{"formula": "tetragonal GeNi2V", "sg": "I4/mmm", "xc": "RPA@PBEsol", "remark": "doubtful: it includes the strain energy of another functional's geometry", "heat of formation [eV atom⁻¹]": -0.2}
{"formula": "cubic Ga6Zr", "sg": "Fm-3m", "xc": "WC", "DOS within ~0.2 eV of E_F [states/eV per atom]": 0.458}
{"formula": "trigonal Bi2O6Pb", "sg": "P-31m", "xc": "WC", "electron effective mass m* [mₑ]": 0.36}
{"formula": "trigonal BaHfO8Sb2", "sg": "P-3m1", "xc": "PBEsol", "theoretical min. direct gap [eV]": 2.409}
{"formula": "tetragonal AlCu2W", "sg": "P4/mmm", "xc": "HSE06", "stiffness matrix element C13 [GPa]": 150.6, "stiffness matrix element C33 [GPa]": 201.4, "stiffness matrix element C44 [GPa]": 154.4, "Voigt-Reuss-Hill Poisson ratio ν_VRH": 0.284, "longitudinal wave velocity of the polycrystalline aggregate [km/s]": 5.366, "v_t (polycrystal) [km/s]": 2.949}
{"formula": "trigonal BaO6RhSc", "sg": "P-31c", "case": "-1% biaxial strain in the (0001) plane", "xc": "r2SCAN", "magnetic moment [μB/atom]": 0.2}
{"formula": "BaHfPb2O6", "sg": "P4mm", "xc": "HSE06", "cell volume per atom [A^3/atom]": 15}
{"formula": "rhombohedral Ag6Pd", "sg": "R-3m", "xc": "r2SCAN", "DOS within ~0.2 eV of E_F [states/eV per atom]": 0.256}